DFT results

aluminum–krypton neutral-atom pair in isolation, lowest electronic state found, relative to the separate atoms | scalar-relativistic MP2 (remark: not checked against measurements) | interaction potential at an internuclear distance of 1.2 Å 48.39 eV | interaction potential at an internuclear distance of 1.3 Å 33.72 eV | interaction potential at an internuclear distance of 1.4 Å 23.41 eV | interaction potential at an internuclear distance of 1.5 Å 16.27 eV | interaction potential at an internuclear distance of 1.6 Å 11.36 eV | interaction potential at an internuclear distance of 1.8 Å 5.680 eV